r2SCAN run on Te segregated at the Σ9 (221)[1-10] symmetric tilt grain boundary in fcc Ag, solute replacing Ag at 2.5 Å from the GB plane, coverage of 1 atom per 0.76 nm² (remark: this method missed its lab check) finished: solute segregation energy, referenced to a substitutional site in bulk Ag (negative values favour segregation) = -0.24 eV